Computed values

1. tetragonal Ga8PtHo2 (space group No. 123): r2SCAN density ρ 8.86 g/cc, energy above the convex hull of competing phases 25 meV/atom, density of states at the Fermi energy 0.33 per eV per atom